Simulation summary

Crystal, Symmetry, Case, Theory, Remark, Result
germanium (100) surface in the 2×1 reconstruction with one hydrogen atom at each end of every dimer, -, "etch step (*Ge)2Ge(OH)2 + HF(g) → (*Ge)GeF(OH)2 + *GeH (HF breaking the Ge-Ge back bond; once the site has reacted with 1 H2O), simulation box with 1.28 nm² in-plane area", HSE06-D3(BJ)//r2SCAN+rVV10 with a ωB97M-V cluster correction, not checked against measurements, pre-reaction adsorption energy (negative = favorable) -0.53 eV; reaction energy ΔE_r (product relative to isolated reactants) -0.19 eV
amorphous Si3N4 with NH2 and NH surface densities of 4.3 and 4.3 nm⁻², -, "etch step (*N)2(*NH)SiF + HCl(g) → (*N)2SiClF···*NH2 (HCl adding across the Si-N back bond (to *NH)), at the Si initially bonded to F (1.61 Å) and three N (1.70, 1.78 and 1.82 Å), 1.16 nm² cell", r2SCAN+rVV10, "its edge-sharing tetrahedra may be unusually reactive; one patch of a glass that a learned potential made; one site of one small amorphous model; other bonds change too; the surface is metastable, as it has a lower form", ZPE correction to the reaction energy (separated reactants → product) 0.18 eV
Hf_Cu substitutional defect in amorphous Cu50Ta50, -, unweighted average over sites, PBEsol on r2SCAN geometries, the same calculation in r2SCAN missed its lab check; a learned potential made the glass; only 1 site gave a value; sites were chosen for an easy hop of the host's atom, "E_a(vacancy hop) − E_a(Cu self-hop), from barrier difference minus vacancy binding -0.47 eV"
"HCHO(ads) → HCO(ads) + H(ads) on Ru(0001) with 1.3 nm⁻² of preadsorbed 2,3-dimethylbutadiene", -, "1.59 nm² cell, dmbd: 2,3-dimethylbutadiene", rev-vdW-DF2, this method missed its lab check on clean surfaces' barriers; an adsorbed state may be short-lived, "reverse barrier height, E_b,rev, from products at infinite separation on the surface 0.46 eV"
O-doped wurtzite AlN with O on 6.25% of anion sites and charge-compensating vacancies on 2.08% of cation sites, -, "(0001) film at -1% biaxial strain, Al47N45O3 cell, lowest unconstrained path found for polarization reversal in 48 formula units", PBEsol, not checked against measurements, energy barrier for polarization reversal 85.9 meV per formula unit
amorphous In-Ga-O with In:Ga = 2:1, -, "In atom (bonded to 5 O at 2.08 to 2.46 Å), pristine structure from quench run 4", HSE06 on r2SCAN geometries, "such values missed their lab check, which had only other elements; a learned potential made the glass", ¹¹⁵In quadrupolar coupling constant C_Q -200 MHz
monoclinic HfO2, P2_1/c, "strontium-tantalum pair (Sr_Hf–Ta_Hf), ground-state structure at each charge state q", r2SCAN, its two charges lie on unlike sites or axes; not checked against measurements, "acceptor ionization energy (0/−) 0.29 eV; d(E_T − E_V)/dp, 0/-1 level 2 meV/GPa; pressure dependence of the (0/-1) level depth below E_C, d(E_C − E_T)/dP 4 meV/GPa"
"TiO2(001) (anatase, hydroxylated, terminal OH at 4.7 nm⁻²)", -, "Cl atom (bonded to Al; accepting an H bond from O) of intact adsorbed AlMe2Cl, θ = 0.78 nm⁻²", HSE06 ΔSCF on r2SCAN+rVV10 geometries, "not checked against measurements; the real surface's full reconstruction is left out; at best metastable, as a reacted form is lower", "ΔE_B(Cl 2p3/2) relative to gaseous Me2AlCl, Cl bonded to Al -1.58 eV"
LiRh3, Imm2, "averaged over orientations, single crystal with fully diffuse surfaces", RPBE + a Boltzmann size-effect model, not checked against measurements; its bulk resistivity comes from a calculation that missed its lab check, resistivity of a 5 nm wide square wire at 295 K 30.2 uOhm cm; resistivity of a 10 nm wide square wire at 295 K 22.2 uOhm cm; resistivity of a 20 nm wide square wire at 295 K 18.3 uOhm cm; resistivity of a 50 nm wide square wire at 295 K 16.1 uOhm cm
W substituting for Al at the metastable form of the coincidence interface of RuAl(110) with O-terminated α-quartz SiO2(0001), -, "1.26 nm² of interface per solute atom, surface cell ratio 10:6, relative rotation 0°, residual SiO2 strain 1.1% / -1%", PBEsol, "not checked against measurements; an idealized interface, with no sites tried inside the SiO2; the partner has distorted; the clean interface may be only metastable; the interface was relaxed in a higher electronic state", "ΔE_seg for the lowest-energy segregation site, bulk RuAl substitutional reference (negative = attractive) 0.23 eV"
"TiO2 in the rutile structure with Ti partially replaced by Ta and Li (3 and 1, respectively, in 16 formula units)", -, "most stable configuration found, cell and ions fully relaxed, Cm symmetry, ideal rutile axes (a ≤ b)", r2SCAN+rVV10, "this method missed its lab check; the rutile cell can't hold a distortion that may lower it; functionals disagree on how polar it is; the cell is polar, so this may be a frozen ferroelectric's response; undoped rutile TiO2 comes out much too soft", ω_soft (E ∥ a) 48 cm^-1; frequency of the b-polarised soft phonon 48 cm^-1; frequency of the soft mode polarized along c 61 cm^-1; fractional soft-mode contribution to ε_ion along a 0.19; Δε_soft/ε_ion along b 0.19; relative weight of the soft mode in the phonon part of the permittivity (E ∥ c) 0.52
(111) face of bare nickel, -, "ordered monolayer of the amine C10H6F17N (R-NH2 → RNH2*, R = 1H,1H,2H,2H-perfluorodecyl), grafting density 3.21 molecules/nm², 1 per simulation cell", rev-vdW-DF2, not checked against measurements; uncertain by about 0.2 μB, change in spin moment of the ferromagnetic slab upon adsorption -0.2 μB per molecule